Simulation summary

compound, space group, case, functional, remark, minimum P–P nearest-neighbor distance [Å], closest P···Cu contact [Å], closest P···Al contact [Å], minimum Cu–Cu nearest-neighbor distance [Å], closest Cu···Al contact [Å], minimum Al–Al nearest-neighbor distance [Å]
Al2Cu, "I4/mcm, tetragonal", "randomly distributed substitutional P on Al sites, c = 11.9/100 per lattice site, or 18% relative to Al sites only", DFT (PBEsol), many defects may have changed form on relaxing; not fully relaxed, 2.29, 2.20, 2.36, 2.38, 2.38, 2.62